First-principles data

orthorhombic Ca2MgPd2 (space group Immm, No. 71) | PBEsol | electrical resistivity due to phonon scattering at 300 K along the least resistive direction 5.79 μΩ-cm | resistivity anisotropy ρ_max/ρ_min 1.45 | 300 K nanowire resistivity for a square cross section 8 nm on a side 17.2 μΩ-cm
tetragonal LiCu2P2 (space group I4/mmm, No. 139) | PBEsol | electrical resistivity due to phonon scattering at 300 K along the least resistive direction 8.35 μΩ-cm | resistivity anisotropy ρ_max/ρ_min 1.30 | 300 K nanowire resistivity for a square cross section 8 nm on a side 26.7 μΩ-cm
trigonal KThPt2Sb2 (space group P-3m1, No. 164) | r²SCAN | electrical resistivity due to phonon scattering at 300 K along the least resistive direction 30.60 μΩ-cm | resistivity anisotropy ρ_max/ρ_min 83.59 | ρ_ph(77 K) from Ziman's formula with r2SCAN 9.69 μΩ-cm | r2SCAN relative temperature coefficient of the electron-phonon resistivity, d(ln ρ)/dT, at 300 K 0.344 % per K | Drude mean free time of electrons at 300 K from the r2SCAN functional 10.5 fs | ħω_p (r²SCAN) 3.20 eV
ScAuGe (space group P63mc) | PBEsol | electrical resistivity due to phonon scattering at 300 K along the least resistive direction 41.34 μΩ-cm | resistivity anisotropy ρ_max/ρ_min 2.87 | 300 K nanowire resistivity for a square cross section 8 nm on a side 179.0 μΩ-cm
LiRu3Al4 (space group P4/mmm) | r²SCAN | electrical resistivity due to phonon scattering at 300 K along the least resistive direction 11.72 μΩ-cm | resistivity anisotropy ρ_max/ρ_min 3.67 | ρ_ph(77 K) from Ziman's formula with r2SCAN 1.94 μΩ-cm | r2SCAN relative temperature coefficient of the electron-phonon resistivity, d(ln ρ)/dT, at 300 K 0.382 % per K | Drude mean free time of electrons at 300 K from the r2SCAN functional 12.6 fs | ħω_p (r²SCAN) 5.01 eV
Zr2Ge2SbTe (space group P4mm) | r²SCAN | electrical resistivity due to phonon scattering at 300 K along the least resistive direction 23.64 μΩ-cm | resistivity anisotropy ρ_max/ρ_min 7.61 | ρ_ph(77 K) from Ziman's formula with r2SCAN 5.30 μΩ-cm | r2SCAN relative temperature coefficient of the electron-phonon resistivity, d(ln ρ)/dT, at 300 K 0.36 % per K | Drude mean free time of electrons at 300 K from the r2SCAN functional 11.6 fs | ħω_p (r²SCAN) 3.56 eV
hexagonal Li2BeSi (space group P6_3/mmc, No. 194) | PBEsol | electrical resistivity due to phonon scattering at 300 K along the least resistive direction 14.45 μΩ-cm | resistivity anisotropy ρ_max/ρ_min 3.99 | phonon-limited electrical resistivity at 77 K from the Ziman formula 1.13 μΩ-cm | temperature coefficient of resistivity (TCR) due to electron-phonon scattering at 300 K 0.48 % per K | Drude scattering time τ at 300 K 29.7 fs | plasma frequency (PBEsol) 2.92 eV
Li2Tl (space group Cmcm) | PBEsol | electrical resistivity due to phonon scattering at 300 K along the least resistive direction 13.32 μΩ-cm | resistivity anisotropy ρ_max/ρ_min 1.82 | phonon-limited electrical resistivity at 77 K from the Ziman formula 3.41 μΩ-cm | temperature coefficient of resistivity (TCR) due to electron-phonon scattering at 300 K 0.36 % per K | Drude scattering time τ at 300 K 8.5 fs | plasma frequency (PBEsol) 5.66 eV
tetragonal CuBeSe2 (space group P-4m2, No. 115) | PBEsol | electrical resistivity due to phonon scattering at 300 K along the least resistive direction 27.18 μΩ-cm | resistivity anisotropy ρ_max/ρ_min 2.35 | phonon-limited electrical resistivity at 77 K from the Ziman formula 6.14 μΩ-cm | temperature coefficient of resistivity (TCR) due to electron-phonon scattering at 300 K 0.37 % per K | Drude scattering time τ at 300 K 13.4 fs | plasma frequency (PBEsol) 3.30 eV
orthorhombic LiBaSrAu (space group Pmmn, No. 59) | PBEsol | electrical resistivity due to phonon scattering at 300 K along the least resistive direction 33.68 μΩ-cm | resistivity anisotropy ρ_max/ρ_min 5.36 | phonon-limited electrical resistivity at 77 K from the Ziman formula 10.81 μΩ-cm | temperature coefficient of resistivity (TCR) due to electron-phonon scattering at 300 K 0.34 % per K | Drude scattering time τ at 300 K 12.2 fs | plasma frequency (PBEsol) 2.89 eV
hexagonal Ni2HfSb (space group P6_3/mmc, No. 194) | r²SCAN | electrical resistivity due to phonon scattering at 300 K along the least resistive direction 37.09 μΩ-cm
cubic Y3ZnCl3 (space group Pm-3m, No. 221) | PBEsol | electrical resistivity due to phonon scattering at 300 K along the least resistive direction 34.00 μΩ-cm | resistivity anisotropy ρ_max/ρ_min 1.00 | phonon-limited electrical resistivity at 77 K from the Ziman formula 5.33 μΩ-cm | temperature coefficient of resistivity (TCR) due to electron-phonon scattering at 300 K 0.36 % per K | Drude scattering time τ at 300 K 50.9 fs | plasma frequency (PBEsol) 1.68 eV
hexagonal K5CdP (space group P-6m2, No. 187) | PBEsol | electrical resistivity due to phonon scattering at 300 K along the least resistive direction 10.96 μΩ-cm | resistivity anisotropy ρ_max/ρ_min 7.24 | phonon-limited electrical resistivity at 77 K from the Ziman formula 3.42 μΩ-cm | temperature coefficient of resistivity (TCR) due to electron-phonon scattering at 300 K 0.34 % per K | Drude scattering time τ at 300 K 33.7 fs | plasma frequency (PBEsol) 3.08 eV
hexagonal ScCuSiH (space group P-6m2, No. 187) | PBEsol | electrical resistivity due to phonon scattering at 300 K along the least resistive direction 11.57 μΩ-cm | resistivity anisotropy ρ_max/ρ_min 1.88 | phonon-limited electrical resistivity at 77 K from the Ziman formula 2.04 μΩ-cm | temperature coefficient of resistivity (TCR) due to electron-phonon scattering at 300 K 0.42 % per K | Drude scattering time τ at 300 K 9.8 fs | plasma frequency (PBEsol) 5.45 eV
tetragonal CaCu2Ge2 (space group I4/mmm, No. 139) | PBEsol | electrical resistivity due to phonon scattering at 300 K along the least resistive direction 6.97 μΩ-cm | resistivity anisotropy ρ_max/ρ_min 1.77 | phonon-limited electrical resistivity at 77 K from the Ziman formula 1.65 μΩ-cm | temperature coefficient of resistivity (TCR) due to electron-phonon scattering at 300 K 0.36 % per K | Drude scattering time τ at 300 K 13.8 fs | plasma frequency (PBEsol) 6.02 eV
Sc2H2O (space group P-3m1) | r²SCAN | electrical resistivity due to phonon scattering at 300 K along the least resistive direction 9.80 μΩ-cm | resistivity anisotropy ρ_max/ρ_min 1.55 | ρ_ph(77 K) from Ziman's formula with r2SCAN 0.61 μΩ-cm | r2SCAN relative temperature coefficient of the electron-phonon resistivity, d(ln ρ)/dT, at 300 K 0.461 % per K | Drude mean free time of electrons at 300 K from the r2SCAN functional 20.5 fs | ħω_p (r²SCAN) 4.31 eV